LiCu3HfTe4 (lithium copper hafnium telluride) (P-43m, no. 215) | r2SCAN+rVV10 | net magnetization: 0.00 μB per atom
dhcp cobalt metal | PBE | net magnetization: 1.64 μB per atom [measured: Co (fcc, Fm-3m): saturation moment per atom 1.7 μB (bulk phase value)]
KMgAlP2 (potassium magnesium aluminum phosphide) (Cmme, no. 67) | LAK | net magnetization: 0.00 μB per atom
bismuth orthoniobate (BiNbO4) (Cmc21, no. 36) | r2SCAN | net magnetization: 0.00 μB per atom